Calculated properties

- PtCr₂VN (P4/mmm): r²SCAN per-atom electron population of the occupied V(3d) states 3.7, centroid of the occupied V 3d PDOS (EF = 0) -2.34 eV, per-atom electron population of the occupied Cr(3d) states 4.8, centroid of the occupied Cr 3d PDOS (EF = 0) -2.49 eV, per-atom electron population of the occupied Pt(5d) states 8.9, centroid of the occupied Pt 5d PDOS (EF = 0) -3.89 eV
- Al₂PdLa₆ (P-62m): r²SCAN per-atom electron population of the occupied Al(3p) states 2.0, centroid of the occupied Al 3p PDOS (EF = 0) -1.20 eV
- Mo₂LaSbO₉ (C2/c): r²SCAN per-atom electron population of the occupied La(5d) states 1.0, occupied La 5d band center relative to the valence band maximum -3.29 eV, per-atom electron population of the occupied La(4f) states 0.2, occupied La 4f band center relative to the valence band maximum -2.31 eV, per-atom electron population of the occupied Mo(4d) states 3.4, occupied Mo 4d band center relative to the valence band maximum -4.17 eV
- pseudobrookite TiGa₂O₅: r²SCAN per-atom electron population of the occupied Ga(4s) states 0.5, occupied Ga 4s band center relative to the valence band maximum -5.56 eV, per-atom electron population of the occupied Ga(4p) states 0.7, occupied Ga 4p band center relative to the valence band maximum -3.48 eV, per-atom electron population of the occupied Ti(3d) states 1.9, occupied Ti 3d band center relative to the valence band maximum -2.97 eV
- InTaTi₆ (R-3m): r²SCAN per-atom electron population of the occupied In(5p) states 3.0, centroid of the occupied In 5p PDOS (EF = 0) -2.31 eV
- ordered Hf₀.₅Zr₀.₅RhSb (Pm): r²SCAN per-atom electron population of the occupied Sb(5s) states 1.5, occupied Sb 5s band center relative to the valence band maximum -10.07 eV, per-atom electron population of the occupied Sb(5p) states 3.6, occupied Sb 5p band center relative to the valence band maximum -3.40 eV
- YbSeO₄ (Cmcm): r²SCAN per-atom electron population of the occupied O(2p) states 4.7, centroid of the occupied O 2p PDOS (EF = 0) -6.42 eV
- LiTeO₂Cl (P2₁/m): r²SCAN+rVV10 per-atom electron population of the occupied Te(5s) states 1.5, occupied Te 5s band center relative to the valence band maximum -8.66 eV, per-atom electron population of the occupied Te(5p) states 1.9, occupied Te 5p band center relative to the valence band maximum -4.55 eV, per-atom electron population of the occupied Cl(3p) states 5.6, occupied Cl 3p band center relative to the valence band maximum -1.28 eV
- Ir₃NiBa₂O₁₂ (C2/m): r²SCAN+U per-atom electron population of the occupied Ba(5p) states 5.9, centroid of the occupied Ba 5p PDOS (EF = 0) -12.33 eV, per-atom electron population of the occupied Ni(3d) states 8.0, centroid of the occupied Ni 3d PDOS (EF = 0) -3.84 eV, per-atom electron population of the occupied Ir(5d) states 6.2, centroid of the occupied Ir 5d PDOS (EF = 0) -4.53 eV
- Ir₂B (Fdd2): r²SCAN per-atom electron population of the occupied Ir(5d) states 7.8, centroid of the occupied Ir 5d PDOS (EF = 0) -3.67 eV, per-atom electron population of the occupied B(2p) states 2.6, centroid of the occupied B 2p PDOS (EF = 0) -5.54 eV
- KVO₉S₂ (P2₁2₁2₁): r²SCAN per-atom electron population of the occupied K(3p) states 6.0, occupied K 3p band center relative to the valence band maximum -10.57 eV, per-atom electron population of the occupied V(3d) states 2.9, occupied V 3d band center relative to the valence band maximum -3.63 eV, per-atom electron population of the occupied S(3p) states 1.2, occupied S 3p band center relative to the valence band maximum -5.98 eV
- Tl₃K₂Cl₅ (C2/m): r²SCAN+rVV10 per-atom electron population of the occupied K(3p) states 6.0, occupied K 3p band center relative to the valence band maximum -12.00 eV, per-atom electron population of the occupied Tl(6s) states 1.9, occupied Tl 6s band center relative to the valence band maximum -3.35 eV, per-atom electron population of the occupied Tl(6p) states 0.8, per-atom electron population of the occupied Cl(3p) states 5.6
- In₂La₅Ge₂ (Cmce): r²SCAN per-atom electron population of the occupied La(5d) states 2.1, centroid of the occupied La 5d PDOS (EF = 0) -1.53 eV, per-atom electron population of the occupied La(4f) states 0.1, centroid of the occupied La 4f PDOS (EF = 0) -1.02 eV, per-atom electron population of the occupied In(5s) states 1.3, centroid of the occupied In 5s PDOS (EF = 0) -5.16 eV
- Pt₉Ti₂Sc (P4/mmm): r²SCAN per-atom electron population of the occupied Sc(3d) states 1.8, centroid of the occupied Sc 3d PDOS (EF = 0) -3.39 eV, per-atom electron population of the occupied Ti(3d) states 2.7, centroid of the occupied Ti 3d PDOS (EF = 0) -3.23 eV, per-atom electron population of the occupied Pt(5d) states 9.0, centroid of the occupied Pt 5d PDOS (EF = 0) -3.80 eV
- YSr₂AsO₆ (R-3): r²SCAN per-atom electron population of the occupied Y(4d) states 1.4, occupied Y 4d band center relative to the valence band maximum -2.68 eV, per-atom electron population of the occupied As(4s) states 0.6, occupied As 4s band center relative to the valence band maximum -8.65 eV, per-atom electron population of the occupied As(4p) states 1.1, occupied As 4p band center relative to the valence band maximum -4.93 eV
- Sn₂Ag₁₅Ba₂ (R-3m): r²SCAN per-atom electron population of the occupied Sn(5p) states 3.1, centroid of the occupied Sn 5p PDOS (EF = 0) -3.02 eV
- Ga₂Pd₇Ba₃ (R-3m): r²SCAN per-atom electron population of the occupied Ba(5p) states 5.9, centroid of the occupied Ba 5p PDOS (EF = 0) -13.86 eV, per-atom electron population of the occupied Pd(4d) states 9.5, centroid of the occupied Pd 4d PDOS (EF = 0) -2.95 eV, per-atom electron population of the occupied Ga(4s) states 1.3, centroid of the occupied Ga 4s PDOS (EF = 0) -6.76 eV
- TiRb₂I₄Br₂ (C2/m): r²SCAN+rVV10 per-atom electron population of the occupied Br(4p) states 5.4, occupied Br 4p band center relative to the valence band maximum -2.25 eV
- Ag3ZrTe4 (P-43m): r²SCAN+rVV10 per-atom electron population of the occupied Te(5p) states 4.5, centroid of the occupied Te 5p PDOS (EF = 0) -2.04 eV
- CuPt₆Mo (P4/mmm): r²SCAN per-atom electron population of the occupied Mo(4d) states 5.1, centroid of the occupied Mo 4d PDOS (EF = 0) -3.62 eV, per-atom electron population of the occupied Pt(5d) states 8.9, centroid of the occupied Pt 5d PDOS (EF = 0) -3.77 eV, per-atom electron population of the occupied Cu(3d) states 9.8, centroid of the occupied Cu 3d PDOS (EF = 0) -2.08 eV
- Al₃La₃Si₂ (Cmcm): r²SCAN per-atom electron population of the occupied La(5d) states 2.2, centroid of the occupied La 5d PDOS (EF = 0) -1.83 eV, per-atom electron population of the occupied La(4f) states 0.1, centroid of the occupied La 4f PDOS (EF = 0) -1.71 eV, per-atom electron population of the occupied Al(3p) states 2.1, centroid of the occupied Al 3p PDOS (EF = 0) -2.56 eV
- Cr₂Na₂As₂H (I4/mmm): r²SCAN per-atom electron population of the occupied Cr(3d) states 4.9, centroid of the occupied Cr 3d PDOS (EF = 0) -2.33 eV, per-atom electron population of the occupied As(4s) states 1.7, centroid of the occupied As 4s PDOS (EF = 0) -10.89 eV, per-atom electron population of the occupied As(4p) states 4.2, centroid of the occupied As 4p PDOS (EF = 0) -2.69 eV
- HfInSr₂O₆ (P2₁/c): r²SCAN per-atom electron population of the occupied In(5s) states 0.5, centroid of the occupied In 5s PDOS (EF = 0) -4.82 eV, per-atom electron population of the occupied In(5p) states 0.7, centroid of the occupied In 5p PDOS (EF = 0) -2.90 eV, per-atom electron population of the occupied Hf(5d) states 1.8, centroid of the occupied Hf 5d PDOS (EF = 0) -2.53 eV
- CuAm₂S₂O₁₄Te₂ (P-1): r²SCAN+U per-atom electron population of the occupied Cu(3d) states 9.2, occupied Cu 3d band center relative to the valence band maximum -4.34 eV, per-atom electron population of the occupied Am(6d) states 1.1, occupied Am 6d band center relative to the valence band maximum -5.13 eV, per-atom electron population of the occupied Am(5f) states 6.2, occupied Am 5f band center relative to the valence band maximum -0.59 eV
- SnAgRb₂Br₅ (Cmc2₁): r²SCAN+rVV10 per-atom electron population of the occupied Rb(4p) states 6.0, occupied Rb 4p band center relative to the valence band maximum -9.86 eV, per-atom electron population of the occupied Ag(4d) states 9.9, occupied Ag 4d band center relative to the valence band maximum -2.17 eV, per-atom electron population of the occupied Sn(5s) states 2.0, occupied Sn 5s band center relative to the valence band maximum -5.03 eV
- Cs2CuBr2Cl2 (Cmce): r²SCAN+U+rVV10 per-atom electron population of the occupied Cl(3p) states 5.6, occupied Cl 3p band center relative to the valence band maximum -1.79 eV
- LuEu₂S₃ (P-3m1): r²SCAN per-atom electron population of the occupied Eu(5d) states 1.6, per-atom electron population of the occupied Eu(4f) states 6.9, centroid of the occupied Eu 4f PDOS (EF = 0) -0.65 eV, per-atom electron population of the occupied Lu(5d) states 2.0, per-atom electron population of the occupied Lu(4f) states 14, centroid of the occupied Lu 4f PDOS (EF = 0) -6.39 eV
- AgPt₃B (Imm2): r²SCAN per-atom electron population of the occupied Pt(5d) states 8.9, centroid of the occupied Pt 5d PDOS (EF = 0) -3.51 eV, per-atom electron population of the occupied Ag(4d) states 9.9, centroid of the occupied Ag 4d PDOS (EF = 0) -4.07 eV, per-atom electron population of the occupied B(2p) states 2.5, centroid of the occupied B 2p PDOS (EF = 0) -5.48 eV
- Pr3Tl (Pm-3m): r²SCAN per-atom electron population of the occupied Pr(5d) states 2.2, centroid of the occupied Pr 5d PDOS (EF = 0) -1.06 eV, per-atom electron population of the occupied Tl(6s) states 1.3, centroid of the occupied Tl 6s PDOS (EF = 0) -6.50 eV, per-atom electron population of the occupied Tl(6p) states 2.3, centroid of the occupied Tl 6p PDOS (EF = 0) -1.31 eV
- RuLi₃H₇ (P4₂/mnm): r²SCAN per-atom electron population of the occupied Ru(4d) states 7.6, occupied Ru 4d band center relative to the valence band maximum -1.73 eV, per-atom electron population of the occupied H(1s) states 1.2, occupied H 1s band center relative to the valence band maximum -3.07 eV
- Al₂SrO₄ (Ama2): r²SCAN per-atom electron population of the occupied Al(3p) states 0.7, occupied Al 3p band center relative to the valence band maximum -2.88 eV, per-atom electron population of the occupied O(2p) states 5.3, occupied O 2p band center relative to the valence band maximum -1.88 eV
- Al₂Cu₂Pd₂ZrMg (P-4m2): r²SCAN per-atom electron population of the occupied Al(3p) states 2.7, centroid of the occupied Al 3p PDOS (EF = 0) -3.12 eV